DFT results

Formula, Case, Functional, Remark, Result
intermediate of the gas-phase oxidative addition IrCp(CO) + SiH2Cl2 → IrH(SiHCl2)Cp(CO), "triplet, with both the old and the new bonds, off the path", ωB97X-D3(BJ), -, Si-H distance (bond that the reaction breaks) 1.62 Å; Si-H Mayer bond order (bond that the reaction breaks) 0.66; Ir-Si distance (bond that the reaction forms) 2.36 Å; Ir-Si Mayer bond order (bond that the reaction forms) 0.68; Ir-H distance (bond that the reaction forms) 2.03 Å; Ir-H Mayer bond order (bond that the reaction forms) 0.20
gaseous InCl(NMe2)2, -, PBE0-D3(BJ), a structure keeps a stray imaginary mode, In-Cl distance (centre to ligand) 2.338 Å; In-N distance (centre to ligand) 1.996 Å; intrinsic atomic orbital charge on the central In 1.04 e; Bader charge on the central In 1.61 e
AlCl3 adsorbed on hydroxylated α-cristobalite SiO2(101) with 4.9 single Si–OH groups per nm², "coverage 0.61 per nm², intact", ωB97M-V//r2SCAN+rVV10, "the same calculation in r2SCAN+rVV10 missed its lab check; counts from the monomer, though the vapour can be largely dimers", adsorption energy (negative if bound) -1.68 eV
wurtzite aluminum nitride, "P_{N} center, charge +1, spin 1/2, about C3v symmetry, nucleus: Al with 4 N at 1.86 to 1.92 Å, 4.79 Å from the atom with the most spin, mean of 3 alike", PBEsol on HSE06 geometries, "the sign means little, as η is near 1", quadrupole coupling eQVzz/h of ²⁷Al 5.15 MHz
cyclopentadienyl formation on Mo(110) via cyclo[CH(O)CHCHCHCH]* → C5H5* + O*, -, optB88-vdW//rev-vdW-DF2, the same calculation in rev-vdW-DF2 missed its lab check, activation barrier from the adsorbed reactant 0.20 eV
"polar orthorhombic (Pca21) HfO2 with Ce on 6.25% of the cation sites, with the dopants filling adjacent cation planes in turn, normal to the polar phase's b axis", "stress-free, Hf30Ce2O64 cell, lowest unconstrained path found for polarization reversal in 32 formula units", PBEsol, not checked against measurements, switching barrier 59.9 meV per formula unit
reaction of HF with Si(CH3)3–NHSiH3 (model compound for SiCN) that cleaves the Si–N linkage in aqueous solution, "3 further explicit waters, etchant at 1 mol/L, associative path", ωB97M-V/C-PCM//B3LYP-D4, this method missed its lab check, "Gibbs energy of the reactant complex relative to the separated reactants (25 °C) 33.6 kJ/mol; Gibbs energy of the first transition state relative to the separated reactants (Si-F forms, 25 °C) 65.2 kJ/mol; Gibbs energy of the intermediate relative to the separated reactants (adduct, 25 °C) 15.8 kJ/mol; Gibbs energy of the second transition state relative to the separated reactants (Si-N breaks, 25 °C) 16.0 kJ/mol; Gibbs energy of the product complex relative to the separated reactants (25 °C) -19.8 kJ/mol"
the reaction Ir(C2H4)2(acac)* → Ir(C2H4)2* + acac* on Ir(111), acac: acetylacetonate, harmonic transition-state theory on rev-vdW-DF2, this method missed its lab check on barriers; it probably has a faster way to split; DFT didn't follow the whole path, "log10 of the forward rate constant in s⁻¹ (200 °C) 8.9; log10 of the forward rate constant in s⁻¹ (300 °C) 9.6; log10 of the forward rate constant in s⁻¹ (400 °C) 10.2; log10 of the backward rate constant in s⁻¹ (300 °C, per site at unit coverages) 3.5; log10 of the reaction probability per collision from the gas (300 °C) 0.0"
bare Ru(0001), "bis(cyclopentadienyl)ruthenium adsorbed on a full inhibitor layer of butanal (bound by butanal → C4H7O* + ½ H2; 3.8 per nm²), less one molecule per cell,, 1.57 nm² cell", transition-state theory on rev-vdW-DF2//r2SCAN+rVV10, not checked against measurements; with estimated vibrations, Arrhenius activation energy of molecular desorption (250 °C) 0.67 eV; log10 of the rate constant of molecular desorption in s⁻¹ (150 °C) 8.3; log10 of the rate constant of molecular desorption in s⁻¹ (250 °C) 9.8; log10 of the rate constant of molecular desorption in s⁻¹ (350 °C) 10.9
chlorine substituting for oxygen in amorphous InGaZnO4, "charge -1, as a chloride ion, with two electrons trapped near it, with Cl bonded to Zn at 2.23 Å, In at 2.71 Å, In at 2.76 Å", r2SCAN, a learned potential made the glass, "highest harmonic wavenumber of the defect's atoms, with the host held 297 cm-1; Bader charge of that Cl -0.65 e"
oxygen vacancy in TiN(001)/a-Ta2O5/TiN(001) stack with 5.2 extra O atoms per nm², "4.2 Å from the electrode's outer plane at interface 2, in the amorphous Ta2O5, at a site bonded to 2 Ta, 8.6×10¹³ per cm²", LAK, one site in one model; only metastable here; not checked against measurements, "formation energy at the electrode's Fermi level (against O2 molecules) 5.78 eV; scavenging energy to move this site's O into the electrode (negative if favourable) (on an inner site of the electrode's N, which is pushed towards the interface or into it) 6.13 eV; scavenging energy to move this site's O into the electrode (negative if favourable) (in a vacancy of N that the electrode already has) 1.18 eV; energy to move this site's O to the nearer interface (negative if favourable) 2.41 eV"
m-hafnia, "Ru_{i} center, charge -1, spin 1/2, about C1 symmetry, nucleus: O with 3 Hf at 2.06 to 2.14 Å, 2.83 Å from the atom with the most spin", HSE06, this charge is never the stable one, principal ¹⁷O hyperfine value (smallest in size) -9.51 MHz; principal ¹⁷O hyperfine value (middle in size) -9.66 MHz; principal ¹⁷O hyperfine value (largest in size) -19.5 MHz; core-polarization part of the isotropic ¹⁷O hyperfine coupling 2.38 MHz